Calculated properties

crystal	system	functional	remark	result
bare Si(100) in the p(2×2) buckled-dimer reconstruction	reaction AsH3 → AsH2* + H*, 1.18 nm² cell, gas at 10 Pa	transition-state theory on r2SCAN+rVV10	this method missed its lab check on sticking probabilities; a by-product's leaving isn't counted; a lower path may exist	log10(r_net / s⁻¹) per site at 150 °C, competing reactions neglected 4.5; log10(r_net / s⁻¹) per site at 250 °C, competing reactions neglected 4.4; log10(r_net / s⁻¹) per site at 350 °C, competing reactions neglected 4.4; log10(r_net / s⁻¹) per site at 450 °C, competing reactions neglected 4.1
(3 NH₂ + 1 NH₃) per 4 top Al atoms on AlN(0001)	reaction Mo(cht)(CO)3 → Mo(cht)(CO)2* + CO (Mo(cht)(CO)3 = tricarbonyl(cycloheptatriene)molybdenum), 1.00 nm² cell, gas at 10 Pa	transition-state theory on r2SCAN+rVV10	this method missed its lab check on sticking probabilities; the polar slab has an unscreened field	log10(r_net / s⁻¹) per site at 150 °C, competing reactions neglected -14.1; log10(r_net / s⁻¹) per site at 250 °C, competing reactions neglected -11.6; log10(r_net / s⁻¹) per site at 350 °C, competing reactions neglected -9.9; log10(r_net / s⁻¹) per site at 450 °C, competing reactions neglected -8.7
bare W(110)	reaction Hf(NEtMe)4 → Hf(NEtMe)3* + NEtMe* (Hf(NEtMe)4 = tetrakis(ethylmethylamido)hafnium) at a full inhibitor layer of butanethiol (bound by BuSH → C4H9* + S* + ½ H2; 2.7 per nm²), 1.48 nm² cell, gas at 10 Pa	transition-state theory on rev-vdW-DF2//r2SCAN+rVV10	not checked against measurements; its electronic state is in doubt; the inhibitors move aside, over an unknown barrier; the product can fall back, so it assumes a further step that takes 1 s; with estimated vibrations	log10(r_net / s⁻¹) per site at 150 °C, competing reactions neglected -30.4; log10(r_net / s⁻¹) per site at 250 °C, competing reactions neglected -28.5; log10(r_net / s⁻¹) per site at 350 °C, competing reactions neglected -27.2
a-Si₃N₄ with 4.3 NH₂/nm² and 4.3 NH/nm²	reaction [C2F3O2]* + MoO2Cl2 → Cl* + [C2F3O2]MoO2Cl at a full inhibitor layer of CF3COOH (bound by CF3COOH + NH2* → C2O2F3* + NH3; 3.4 per nm²), 1.16 nm² cell, gas at 10 Pa	transition-state theory on rev-vdW-DF2//r2SCAN+rVV10	not checked against measurements; its edge-sharing tetrahedra may be unusually reactive; one patch of a glass that a learned potential made; the slab has a lower form; with estimated vibrations	log10(r_net / s⁻¹) per site at 250 °C, competing reactions neglected -14.9; log10(r_net / s⁻¹) per site at 400 °C, competing reactions neglected -11.7; log10(r_net / s⁻¹) per site at 550 °C, competing reactions neglected -9.7